Computed values

Within r2SCAN, Au diffusing by the vacancy mechanism in zirconium (space group No. 194) (substitutional on the Zr site, paired with V_Zr) is found to have a magnetic moment of Au (in the lowest state) of 0.01 μB, a relaxation volume (in the lowest state) of -19.9 Å³ and a shortest Au-Zr distance (in the lowest state) of 3.06 Å.